Simulation summary

1. Ni₂Si (dinickel silicide) (Pnma, No. 62), (102) facet, outer planes as cut: Si/Si/Si/Si at depths of 0.0/0.1/0.2/0.3 Å, axes: 5.0 × 3.7 × 7.0 Å: r²SCAN+rVV10//rev-vdW-DF2 (remark: not checked against measurements) work function 4.86 eV [observed: Ni2Si (Pnma): work function 4.79 eV (polycrystal)]
2. NiAl (nickel monoaluminide) (Pm-3m, No. 221), (2 -1 1) face, unreconstructed, vicinal to Al-ended (100), lowest-energy edge termination in PBEsol at midway chemical potentials, whose least coordinated atom is Al with 6 neighbours, stoichiometric: RPBE on rescaled PBEsol geometries (remark: not checked against measurements) work function 3.97 eV
3. CoSi2, (153) surface, fluorite structure, unreconstructed, terrace ending in a whole Si-Co-Si layer, vicinal to (111), third lowest-energy edge termination in PBEsol at midway chemical potentials, whose least coordinated atom is Co with 4 neighbours, with 1 fewer Si atom per period than the crystal and its terraces would have: PBEsol (remark: not checked against measurements) work function 4.49 eV
4. NbAl3 (I4/mmm), (103) surface, outer planes as cut: Al/Al/Al/Nb at depths of 0.0/0.6/1.2/1.7 Å, axes: 3.8 × 3.8 × 8.6 Å: optB88-vdW//rev-vdW-DF2 (remark: not checked against measurements) work function 3.99 eV
5. Cu (copper) (Fm-3m, No. 225), (5 -1 1) face, unreconstructed, vicinal to (100): r²SCAN+rVV10 on rescaled PBEsol geometries (remark: not checked against measurements) work function 4.55 eV
6. graphene under 3% of biaxial tension: r²SCAN+rVV10 work function 4.52 eV
7. RhSi (Pnma), (102) surface, outer planes as cut: Si/Rh/Si/Rh at depths of 0.0/0.1/0.4/0.9 Å, axes: 5.6 × 3.1 × 6.4 Å: optB88-vdW//rev-vdW-DF2 (remark: not checked against measurements) work function 5.02 eV
8. pseudomorphic Nb overlayer on Ta(110) at 1 ML coverage: RPBE (remark: the added element's arrangement is assumed) work function 4.38 eV
9. NiSi2, (021) surface, fluorite structure, unreconstructed, terrace ending in a whole Si-Ni-Si layer, vicinal to (111), lowest-energy edge termination in PBEsol at midway chemical potentials, whose least coordinated atom is Si with 6 neighbours, with 1 more Si atom per period than the crystal and its terraces would have: r²SCAN+rVV10 on rescaled PBEsol geometries (remark: not checked against measurements) work function 4.91 eV
10. Mo₅Si₃ (pentamolybdenum trisilicide) (I4/mcm, No. 140), (100) facet, outer planes as cut: Mo2/Si2/Mo2/Mo2 at depths of 0.0/0.9/1.4/1.9 Å, axes: 9.7 × 9.7 × 4.9 Å: optB88-vdW//rev-vdW-DF2 (remark: not checked against measurements) work function 4.21 eV
11. CuAl(110) surface (C2/m, No. 12), outer planes as cut: Al/Cu/Al/Al at depths of 0.0/0.4/0.8/1.3 Å, axes: 12.1 × 4.1 × 6.9 Å: optB88-vdW//rev-vdW-DF2 (remark: not checked against measurements; the surface reconstructs far from this termination) work function 4.54 eV
12. Mo3Sn surface alloy on Mo(110), confined to the top layer: PBEsol (remark: the added element's arrangement is assumed) work function 4.52 eV